Compound, Space group, System, Theory, Remark, Result
C-type scandium sesquioxide, -, "Au on the Sc site, Wyckoff position 24d, coordinated by 6 O at an average distance of 2.12 Å", r2SCAN, the spin is unsure, unpaired electrons (charge +2) 0.0; unpaired electrons (charge +1) 1; unpaired electrons (charge 0) 0.0; unpaired electrons (charge -2) 0.0
Ge(111) terminated with one H per outermost Ge atom, -, "etch step (*Ge)2GeI2 + I2(g) → (*Ge)GeI3 + *GeI (I2 breaking the Ge-Ge back bond; once the site has reacted with 1 HI), 1.25 nm² slab cell", r²SCAN+rVV10, "a ligand bridges two atoms, which the equation doesn't show; other bonds change too", zero-point correction to the reaction energy (from the separated reactants to the product) -0.01 eV
monoclinic gallium sesquioxide, -, "complex of an O vacancy and Al on the Ga site, CN(O site) = 3 Ga at 1.91 Å on average, CN(Ga site) = 6 O at 2.00 Å on average, total moment 0 μ_B in the +2 charge state and 1 μ_B in the +1 charge state, using the metastable structure of the +2 charge state", DD-r²SCAN, one charge is never the lowest (negative U); the pair isn't bound at some charges; the host also self-traps holes; such values missed their lab check, vertical emission energy if radiative (hole capture at charge +1) 1.92 eV
HF-induced splitting of AlF2(H2O)-OAl(OH)2(H2O) (Al2O3 model cluster) at its Al–O bond with H3O⁺ as co-reactant under aqueous conditions, -, "3 extra explicit H2O, [preassociated etchant] = 1 M, via initial coordination of the entering group to the metal", LC-ωPBE-D3(BJ)/SMD//B3LYP-D4, "this method missed its lab check; includes the metal's uptake of water; the metal may hold too few waters; forms with a further bridge, which can be much lower, were left out", "Gibbs energy of the reactant complex relative to the separated reactants (25 °C) -70.0 kJ/mol; Gibbs energy of the first transition state relative to the separated reactants (Al-F forms, 25 °C) -53.2 kJ/mol; Gibbs energy of the intermediate relative to the separated reactants (with the bond whole and a new group other than water on the metal, 25 °C) -97.4 kJ/mol; Gibbs energy of the second transition state relative to the separated reactants (Al-O breaks, 25 °C) -56.8 kJ/mol; Gibbs energy of the product complex relative to the separated reactants (25 °C) -66.0 kJ/mol"
the aqueous oxidation of the Ge-Ge bond of Ge(GeH3)2(OH)-GeH3 (a cluster model of germanium) by H2O2 with F⁻, -, "3 further explicit waters, etchant at 1 mol/L, its parts already together, multistep oxidation", ωB97M-V/SMD//B3LYP-D4, this method missed its lab check; ωB97M-V's barriers for Ge and SiGe are far above those from measured etch rates, "Gibbs energy barrier at 25 °C (largest rise from the reactants or any minimum reached first) 129.1 kJ/mol; log10 of the Eyring rate per bond in s⁻¹ (25 °C, 1 mol/L of preassociated etchant) -9.8"
"SiO2 on strained Si0.5Ge0.5(001), lattice-matched in-plane to Si", -, "Si dangling bond (backed by two Si and one Ge, a model of the Pb1 centre) near the interface, 1.0 Å into the Si0.5Ge0.5 from interface 1, total charge 0, reaction: Si• + HF → Si-F + H", HSE06, "one path at one site in one model; the released atom ends up bonded, not free; not checked against measurements", reaction energy (final less initial state) 0.29 eV
solid Lu(C13H28N3)3 (C13H28N3 has SMILES CC(C)N=C([N-]C(C)C)N(C(C)C)C(C)C), -, "molecular crystal, space group P21/c, 4 formula units per primitive cell, hypothetical packing copied from the Ce analogue", rev-vdW-DF2, -, mean Lu-N bond length 2.327 Å; shortest intermolecular H-H contact 2.12 Å; shortest intermolecular C-H contact 2.74 Å; shortest intermolecular C-C contact 3.46 Å
adsorbate-free GaAs(110), -, "reaction Ga(CH3)3(g) → Ga(CH3)2* + CH3* (dissociative adsorption; Ga(CH3)2 goes to the N atom and CH3 to the Ga atom) at two bonded surface atoms (bare Ga and bare N), in-plane supercell area 1.35 nm²", r²SCAN+rVV10, the adsorbed state is at another site, zero-point correction to the adsorption energy before reaction 0.03 eV
AlCl2F* → AlCl2* + F* on Al/Ir-terminated IrAl(110) with 11.7 F/nm² preadsorbed, -, slab cell with a surface area of 1.02 nm², RPBE//rev-vdW-DF2, "the layer has a lower arrangement that the search missed; the surface itself rearranges; the layer rearranges into a higher form than its reference, and a lower one may exist; may include a further rebuilding of the surface; only an estimate, as no saddle converged; the clean surface's value is doubtful", "energy of the transition state less that on the clean surface, both relative to the gas 1.49 eV"
amorphous In-Ga-Zn oxide (In:Ga:Zn = 2:1:2), -, "Ga atom (bonded to 4 O; to 5 O without the defect; 2.05 Å from the defect) at an O vacancy holding one H (charge +1; as H on metal; the missing O was bonded to 2 In and 1 Ga; nearest metals In at 2.0 Å, Ga at 2.0 Å, In at 2.1 Å, Ga at 3.2 Å and Zn at 3.6 Å)", r2SCAN, "not checked against measurements; a learned potential made the glass; includes a lasting rearrangement of the glass; without the cell's charged background, about 0.2 eV higher per unit of positive charge; with the core hole its sign may differ", initial-state Ga 1s binding-energy shift (relative to its element's mean in the defect-free film) -0.04 eV; initial-state Ga 1s binding-energy shift (relative to the same atom without the defect) 0.32 eV
In2O3 in the amorphous state, -, "In atom (bonded to 5 O; 3.70 Å from the defect) at interstitial H (charge +1; as a hydroxyl; nearest metals In at 2.4 Å, In at 2.7 Å, In at 2.8 Å, In at 2.9 Å and In at 3.7 Å)", HSE06 on r²SCAN geometries, "such values missed their lab check, which had only other elements; a learned potential made the glass", quadrupole coupling C_Q of ¹¹⁵In -132 MHz
Si vacancy near the Si4O5N2/Si(001) interface, -, "site with 4 bonded Si neighbours, 2.1 Å into Si from interface 1", r2SCAN, one site in one model; one charge is only metastable; a nearby site is lower; a lower state of another sort isn't counted; a broken-symmetry spin state; the same calculation in HSE06 missed its lab check, transition level above valence band of Si (+1/0) -0.03 eV
nickel monogermanide, "Pnma, #62", "structure type MnP, b < a < c, shear plane (101), shear direction [010], all other σ_ij = 0", RPBE, -, true shear stress (at 1.4% shear strain) 1.13 GPa; true shear stress (at 3.5% shear strain) 2.78 GPa; true shear stress (at 7% shear strain) 5.12 GPa; true shear stress (at 8.8% shear strain) 5.93 GPa; true shear stress (at 10.5% shear strain) 6.46 GPa; true shear stress (at 11.9% shear strain) 6.32 GPa
Co(0001) (clean surface), -, "Ru atom (bonded to 8 C, and to 3 Co of the surface) of intact adsorbed (benzene)(1,3-cyclohexadiene)ruthenium, adsorbed at a surface density of 1.19 × 10¹⁴ per cm²", PBEsol ΔSCF on r²SCAN+rVV10 geometries, "not checked against measurements; partly dissociated, with a bond stretched by over 18%; less sure for a transition metal in a compound", "core-level Ru 3d5/2 binding-energy shift (relative to Ru bonded to 10 C in gaseous Ru(C6H6)(chd), after adding the adsorbate-free surface's work function) -0.36 eV"
a shorted capacitor of polar (Pca21) Hf0.5Zr0.5O2 (001) between Mo(110) electrodes, -, "8 cation planes thick, ordered alloy, bcc Mo strained to fit the film, abrupt single-domain model, polarization counted from cubic fluorite, with W in place of all the outermost cations and 1 O added for each outermost cation at its top interface, polarized away from the top interface", RPBE on r²SCAN+rVV10 geometries, not checked against measurements; the film became distorted at an interface, out-of-plane electric field in the film (negative if it opposes the polarization) -5.1 MV/cm
amorphous indium gallium zinc oxide with an atomic ratio of In:Ga:Zn = 1:4:1, -, "O atom (bonded to 1 In and 2 Ga at 1.84 to 2.14 Å), sample 8, generated by quenching, no defect introduced", HSE06 on r²SCAN geometries, such values missed their lab check; a learned potential made the glass, quadrupole coupling C_Q of ¹⁷O 5.55 MHz
alpha-quartz silicon(IV) oxide, -, "complex of H at an interstitial site and a Si vacancy, spin moment 1 μB at q = 0, 0 μB at q = -1, metastable structure at q = 0 and -1", r2SCAN, -, mass-weighted displacement ΔQ between the charge states (0/-1) 3.08 amu^½ Å; largest displacement of an atom between the charge states (0/-1) 0.37 Å
β-Si3N4(0001) with 6.0 NH2 and 6.0 NH per nm², -, "band of the symmetric N-H stretch of NH2 bonded to Hf (the lower in wavenumber of 2 such; one mode per cell) at the reacting site after the step N-HfCl2(NH2)* + NH3 → N-HfCl(NH2)2* + HCl (earlier: HfCl4 binds at N-H and loses Cl as HCl, then NH3 replaces the grafted group's Cl with NH2, releasing HCl), 1.5 nm² cell", rev-vdW-DF2, the product may have lower forms, mean length of the stretching bonds 1.028 Å
low-density amorphous InGaZnO4 (5.24 g/cm³), -, "O atom (neighbours Ga at 1.86 Å (which has 4 O), Zn at 1.94 Å (4 O), In at 2.21 Å (6 O)), pristine, quenched model 5, 1 eV broadening, energies calibrated against the measured ZnO peak", r²SCAN with half a core hole, such values missed their lab check; a learned potential made the glass, onset of the O K-edge absorption (where the cross-section reaches 0.25 Mb) 531.68 eV; centroid of the O K-edge absorption (over 528 to 548 eV) 538.69 eV; peak energy of the O K-edge absorption (1st of 5 peaks) 533.6 eV; peak energy of the O K-edge absorption (2nd of 5 peaks) 535.8 eV; peak energy of the O K-edge absorption (3rd of 5 peaks) 537.7 eV; peak energy of the O K-edge absorption (4th of 5 peaks) 539.9 eV
pristine In0.5Ga0.5As(110), -, "C atom (bonded to 3 H and Si; one of 2 alike) of intact adsorbed SiMe2(NMe2)2, adsorbed at a surface density of 0.69 × 10¹⁴ per cm²", r²SCAN on r²SCAN+rVV10 geometries, the alloy is an ordered stand-in, "Bader charge of C (ground state) -0.82 e; Bader charge of C (with the core hole, counting its charge) -1.43 e; adsorbate's gain of Bader electrons with the core hole (which overstates the charge transfer) 0.14; range of the initial-state C 1s shifts over the like atoms (highest less lowest) 0.15 eV"
amorphous In-Ga-Zn oxide (In:Ga:Zn = 3:2:1), -, "O atom (bonded to 2 In and 2 Ga; 2.57 Å from the defect) at an O vacancy holding one H (charge +1; as H on metal; the missing O was bonded to 2 In and 1 Ga; nearest metals Ga at 1.8 Å, In at 2.2 Å, In at 2.3 Å, In at 3.6 Å and Ga at 3.7 Å)", r2SCAN, "not checked against measurements; a learned potential made the glass; without the cell's charged background, about 0.2 eV higher per unit of positive charge; with the core hole its sign may differ", initial-state O 1s binding-energy shift (relative to its element's mean in the defect-free film) 0.19 eV; initial-state O 1s binding-energy shift (relative to the same atom without the defect) 0.37 eV
amorphous Ga-Zn oxide (Ga:Zn = 2:1), -, "O atom (bonded to 3 Ga; 2.88 Å from the defect) at interstitial H (charge -1; as H on metal; nearest metals Ga at 1.6 Å, Ga at 3.3 Å, Ga at 3.4 Å, Ga at 3.5 Å and Ga at 3.5 Å)", r2SCAN, "not checked against measurements; a learned potential made the glass; usually not the lowest form at this charge; without the cell's charged background, about 0.2 eV higher per unit of positive charge; with the core hole its sign may differ", initial-state O 1s binding-energy shift (relative to its element's mean in the defect-free film) -0.08 eV; initial-state O 1s binding-energy shift (relative to the same atom without the defect) -0.06 eV
hydroxylated hexagonal La2O3(0001) at a coverage of 10.0 OH per nm², -, "reaction OH* + AcOH → OAc* + H2O (surface group's replacement), in-plane supercell area 1.20 nm²", r²SCAN+rVV10, not checked against measurements; the product isn't quite the equation's, "reaction energy (from the separated reactants to the separated products) -0.81 eV; reaction energy (from the separated reactants to the adsorbed products, before desorption) -1.28 eV; desorption energy of the gaseous product 0.47 eV"
amorphous Al2O3 with 7.2 OH per nm², -, "C atom (bonded to 3 H and C; 2.6 Å above the adsorbate-free surface's top heavy atom) of intact adsorbed Zr(NEtMe)4, coverage 0.45 per nm²", HSE06 ΔSCF on r²SCAN+rVV10 geometries, "its lab check passed, but had no case like this; one small patch, and a learned potential made the glass; the surface is metastable, as it has a lower form; at best metastable, as a reacted form is lower; a bond of the surface opens", "core-level C 1s binding energy (from the vacuum level of the adsorbate-free surface, calibrated to one measured line) 289.73 eV"